{"compound": "GaAlHgS4", "space_group": "P2, no. 3", "system": "+4.5% [010]/[100] shear strain", "method": "DFT-PBEsol", "remark": "doubtful", "harmonic average of the effective mass of holes over crystal directions [mₑ]": 0.508}
{"compound": "ordered Cd0.75Zn0.25Se", "space_group": "Cm, no. 8", "method": "DFT-PBE", "harmonic average of the effective mass of holes over crystal directions [mₑ]": 0.196}
{"compound": "MgGeO2", "space_group": "C2/m, no. 12", "method": "DFT (LDA)", "remark": "doubtful: it relaxed to a cell whose proportions differ from the given one's by over 8%", "harmonic average of the effective mass of holes over crystal directions [mₑ]": 1.468}
{"compound": "KBiHf2O6", "space_group": "Pmm2", "method": "SCAN", "remark": "doubtful", "harmonic average of the effective mass of holes over crystal directions [mₑ]": 1.711}
{"compound": "Hf2N2S", "space_group": "P63/mmc", "system": "-3% biaxial strain in the (0001) plane", "method": "r2SCAN+rVV10", "harmonic average of the effective mass of holes over crystal directions [mₑ]": 0.427}
{"compound": "ordered CaZr0.5Hf0.5O3", "space_group": "Fm-3m, no. 225", "method": "PBE+rVV10L", "harmonic average of the effective mass of holes over crystal directions [mₑ]": 1.268}
{"compound": "ScGa5N6", "space_group": "R3, no. 146", "system": "fixed Ga5AlN6 cell", "method": "DFT-r2SCAN", "harmonic average of the effective mass of holes over crystal directions [mₑ]": 0.635}
{"compound": "Ti2PbBaO6", "space_group": "I4mm, no. 107", "system": "+1.6% isotropic strain within the (001) plane", "method": "GLLB-SC", "remark": "doubtful", "harmonic average of the effective mass of holes over crystal directions [mₑ]": 1.107}
{"compound": "3C-SiC", "method": "DFT-PBEsol", "harmonic average of the effective mass of holes over crystal directions [mₑ]": 0.487, "experiment": "hole mass = 0.45 m_e (3C)"}
{"compound": "SnPbCs2Cl6", "space_group": "P4/m, no. 83", "method": "RPBE", "harmonic average of the effective mass of holes over crystal directions [mₑ]": 0.250}
{"compound": "TiZnTl2S4", "space_group": "C2/m, no. 12", "system": "+3% [100]/[010] shear strain", "method": "DFT-PBE", "harmonic average of the effective mass of holes over crystal directions [mₑ]": 0.552, "energy relative to the unstrained structure [meV atom⁻¹]": 1.364, "shearing stress [GPa]": 0.654}
{"compound": "Mg2CdZn5O8", "space_group": "Cm", "system": "+1% biaxial strain in the (001) plane", "method": "DFT-PBEsol", "harmonic average of the effective mass of holes over crystal directions [mₑ]": 0.660, "energy relative to the unstrained structure [meV atom⁻¹]": 1.134, "average of the two in-plane principal stresses (tension taken as positive) [GPa]": 1.539}